crystal  space group  system  method  remark  density of states within about 0.2 eV of the Fermi level [states/eV per atom]
Ni₂Sn₃  -  (0001) surface slab, thickness ≈ 11 Å  SOGGA  -  0.637
Sc₂Pd₂Sn  R-3m  -  DFT (r2SCAN)  -  0.210
PdAu₂(10-11) slab  R-3m  film 8.6 angstroms in thickness  hybrid DFT (HSE06)  doubtful  0.273
Hf₃Ti₂In(010) slab  Cmmm  film 19.8 angstroms in thickness  SOGGA  -  1.512
SrCuSn₂  -  (001) surface slab, approx. thickness 9 Å, Pb instead of the outermost Sn  HSE12s  -  0.386
CrAs₂  C2/m  -  rev-vdW-DF2+SOC  -  0.456
ScPdCuSn  F-43m  (110) surface, 6.8 Å film  hybrid DFT (HSE06)  -  0.536
Ir₂In₅(001) slab  C2/c  film 7.6 angstroms in thickness  r2SCAN+SOC  -  0.427
Pt₃Pd(0001) slab  P6₃/mmc  film 7.0 angstroms in thickness  DFT (r2SCAN)  -  1.843
Ta5Nb2  I4/mmm  (001) surface, 11.5 Å film  hybrid DFT (HSE06)  -  0.796
SrPd₂In(11-20) slab  P6₃/mmc  film 9.2 angstroms in thickness  GAM  doubtful  0.418
Sc₆Sn₂Si(10-10) slab  P-62m  film 13.3 angstroms in thickness  DFT (r2SCAN)  -  1.346